First-principles data

Crystal, Functional, Remark, Result
"glassy Sn–In–Ga–O (14.1 at.% Sn, 13.4 at.% In, 9.7 at.% Ga and 62.8 at.% O)", r2SCAN+rVV10, a learned potential made the glass; this method failed its lab check; its conductivities tend to be low, Allen–Feldman thermal conductivity κAF at T = 600 K 0.904 W/(m·K)
amorphous Ge11Se81S8, r2SCAN+rVV10, a learned potential made the glass; this method failed its lab check; its conductivities tend to be low, Allen–Feldman thermal conductivity κAF at T = 100 K 0.116 W/(m·K); Allen–Feldman thermal conductivity κAF at T = 150 K 0.122 W/(m·K); Allen–Feldman thermal conductivity κAF at T = 200 K 0.124 W/(m·K); Allen–Feldman thermal conductivity κAF at T = 250 K 0.125 W/(m·K); Allen–Feldman thermal conductivity κAF at T = 400 K 0.126 W/(m·K); Allen–Feldman thermal conductivity κAF at T = 500 K 0.126 W/(m·K)
amorphous Si oxynitride with 21% N, r2SCAN+rVV10, a learned potential made the glass; this method failed its lab check; its conductivities tend to be low, Allen–Feldman thermal conductivity κAF at T = 100 K 0.418 W/(m·K); Allen–Feldman thermal conductivity κAF at T = 150 K 0.605 W/(m·K); Allen–Feldman thermal conductivity κAF at T = 200 K 0.740 W/(m·K); Allen–Feldman thermal conductivity κAF at T = 250 K 0.840 W/(m·K); Allen–Feldman thermal conductivity κAF at T = 400 K 1.02 W/(m·K); Allen–Feldman thermal conductivity κAF at T = 500 K 1.09 W/(m·K)
amorphous Hf oxynitride with 35% N, r2SCAN+rVV10, a learned potential made the glass; this method failed its lab check; its conductivities tend to be low, Allen–Feldman thermal conductivity κAF at T = 100 K 0.420 W/(m·K); Allen–Feldman thermal conductivity κAF at T = 150 K 0.568 W/(m·K); Allen–Feldman thermal conductivity κAF at T = 200 K 0.682 W/(m·K); Allen–Feldman thermal conductivity κAF at T = 250 K 0.766 W/(m·K); Allen–Feldman thermal conductivity κAF at T = 400 K 0.905 W/(m·K); Allen–Feldman thermal conductivity κAF at T = 500 K 0.948 W/(m·K)
glassy InGeSe (atomic ratio In:Ge:Se = 10:38:52), r2SCAN+rVV10, a learned potential made the glass; this method failed its lab check; its conductivities tend to be low, Allen–Feldman thermal conductivity κAF at T = 100 K 0.184 W/(m·K); Allen–Feldman thermal conductivity κAF at T = 150 K 0.198 W/(m·K); Allen–Feldman thermal conductivity κAF at T = 200 K 0.204 W/(m·K); Allen–Feldman thermal conductivity κAF at T = 250 K 0.207 W/(m·K); Allen–Feldman thermal conductivity κAF at T = 400 K 0.210 W/(m·K); Allen–Feldman thermal conductivity κAF at T = 500 K 0.211 W/(m·K)
glassy GeSiTeSe (atomic ratio Ge:Si:Te:Se = 46:17:10:27), r2SCAN+rVV10, a learned potential made the glass; this method failed its lab check; its conductivities tend to be low, Allen–Feldman thermal conductivity κAF at T = 600 K 0.214 W/(m·K)
amorphous Si56C44 at 2.342 g/cm³, r2SCAN+rVV10, a learned potential made the glass; this method failed its lab check; its conductivities tend to be low, Allen–Feldman thermal conductivity κAF at T = 100 K 0.411 W/(m·K); Allen–Feldman thermal conductivity κAF at T = 150 K 0.623 W/(m·K); Allen–Feldman thermal conductivity κAF at T = 200 K 0.764 W/(m·K); Allen–Feldman thermal conductivity κAF at T = 250 K 0.858 W/(m·K); Allen–Feldman thermal conductivity κAF at T = 400 K 0.998 W/(m·K); Allen–Feldman thermal conductivity κAF at T = 500 K 1.04 W/(m·K)
"glassy Ti–Pb–O (23.4 at.% Ti, 14.9 at.% Pb and 61.7 at.% O)", r2SCAN+rVV10, a learned potential made the glass; this method failed its lab check; its conductivities tend to be low, Allen–Feldman thermal conductivity κAF at T = 100 K 0.335 W/(m·K); Allen–Feldman thermal conductivity κAF at T = 150 K 0.473 W/(m·K); Allen–Feldman thermal conductivity κAF at T = 200 K 0.574 W/(m·K); Allen–Feldman thermal conductivity κAF at T = 250 K 0.645 W/(m·K); Allen–Feldman thermal conductivity κAF at T = 400 K 0.760 W/(m·K); Allen–Feldman thermal conductivity κAF at T = 500 K 0.795 W/(m·K)
"glassy Si–La–Al–O (14.8 at.% Si, 13.7 at.% La, 8.5 at.% Al and 63 at.% O)", r2SCAN+rVV10, a learned potential made the glass; this method failed its lab check; its conductivities tend to be low, Allen–Feldman thermal conductivity κAF at T = 600 K 0.793 W/(m·K)
glassy GeTe (atomic ratio Ge:Te = 32:68), r2SCAN+rVV10, a learned potential made the glass; this method failed its lab check; its conductivities tend to be low, Allen–Feldman thermal conductivity κAF at T = 600 K 0.139 W/(m·K)
amorphous Si88Zr12 oxynitride with 83% N, r2SCAN+rVV10, a learned potential made the glass; this method failed its lab check; its conductivities tend to be low, Allen–Feldman thermal conductivity κAF at T = 100 K 0.422 W/(m·K); Allen–Feldman thermal conductivity κAF at T = 150 K 0.670 W/(m·K); Allen–Feldman thermal conductivity κAF at T = 200 K 0.864 W/(m·K); Allen–Feldman thermal conductivity κAF at T = 250 K 1.01 W/(m·K); Allen–Feldman thermal conductivity κAF at T = 400 K 1.28 W/(m·K); Allen–Feldman thermal conductivity κAF at T = 500 K 1.37 W/(m·K)
"glassy Si–Ca–O (27.8 at.% Si, 8.3 at.% Ca and 63.9 at.% O)", r2SCAN+rVV10, a learned potential made the glass; this method failed its lab check; its conductivities tend to be low, Allen–Feldman thermal conductivity κAF at T = 600 K 1.02 W/(m·K)
amorphous Si35N33H21C11 at 2.278 g/cm³, r2SCAN+rVV10, a learned potential made the glass; this method failed its lab check; its conductivities tend to be low, Allen–Feldman thermal conductivity κAF at T = 100 K 0.359 W/(m·K); Allen–Feldman thermal conductivity κAF at T = 150 K 0.555 W/(m·K); Allen–Feldman thermal conductivity κAF at T = 200 K 0.702 W/(m·K); Allen–Feldman thermal conductivity κAF at T = 250 K 0.811 W/(m·K); Allen–Feldman thermal conductivity κAF at T = 400 K 1.00 W/(m·K); Allen–Feldman thermal conductivity κAF at T = 500 K 1.07 W/(m·K)
"glassy Al–Ta–Hf–O (12.4 at.% Al, 11.7 at.% Ta, 9.4 at.% Hf and 66.6 at.% O)", r2SCAN+rVV10, a learned potential made the glass; this method failed its lab check; its conductivities tend to be low, Allen–Feldman thermal conductivity κAF at T = 100 K 0.364 W/(m·K); Allen–Feldman thermal conductivity κAF at T = 150 K 0.513 W/(m·K); Allen–Feldman thermal conductivity κAF at T = 200 K 0.627 W/(m·K); Allen–Feldman thermal conductivity κAF at T = 250 K 0.713 W/(m·K); Allen–Feldman thermal conductivity κAF at T = 400 K 0.862 W/(m·K); Allen–Feldman thermal conductivity κAF at T = 500 K 0.911 W/(m·K)
"glassy Ti–Al–Nb–O (24.1 at.% Ti, 6.8 at.% Al, 3.1 at.% Nb and 66 at.% O)", r2SCAN+rVV10, a learned potential made the glass; this method failed its lab check; its conductivities tend to be low, Allen–Feldman thermal conductivity κAF at T = 600 K 1.47 W/(m·K)
amorphous Nb39Si37Ge24 oxide, r2SCAN+rVV10, a learned potential made the glass; the cells have voids; this method failed its lab check; its conductivities tend to be low, Allen–Feldman thermal conductivity κAF at T = 100 K 0.358 W/(m·K); Allen–Feldman thermal conductivity κAF at T = 150 K 0.468 W/(m·K); Allen–Feldman thermal conductivity κAF at T = 200 K 0.539 W/(m·K); Allen–Feldman thermal conductivity κAF at T = 250 K 0.590 W/(m·K); Allen–Feldman thermal conductivity κAF at T = 400 K 0.681 W/(m·K); Allen–Feldman thermal conductivity κAF at T = 500 K 0.713 W/(m·K)